Calculations on LiGdSn (No. 186) with DFT (r2SCAN) yield a density of 6.57 g/cm³, an energy above competing phases of -51 meV/atom, a cohesive energy of 3.66 eV/atom and a states at Fermi level of 0.13 per eV per atom.
With DFT (r2SCAN), we obtain for Pd₄Sn₄HTe₄ (No. 146) (nonmagnetic calculation) a density of 8.13 g/cm³, a cohesive energy of 3.44 eV/atom and a states at Fermi level of 0.243 per eV per atom.
Calculations on YCo4Si (P-6m2) with DFT (r2SCAN) yield a density of 7.08 g/cm³, a cohesive energy of 4.90 eV/atom and a states at Fermi level of 0.581 per eV per atom.
With DFT (r2SCAN), we obtain for ScZr₄N₄ (No. 87) a density of 6.41 g/cm³, an energy above competing phases of 44 meV/atom, a cohesive energy of 6.88 eV/atom and a states at Fermi level of 0.37 per eV per atom.